{"formula": "AlLiCs₂Cl₆", "sg": "Fm-3m", "xc": "rSCAN", "remark": "doubtful: it includes the strain energy of another functional's geometry", "formation energy from the elements [eV atom⁻¹]": -2.07}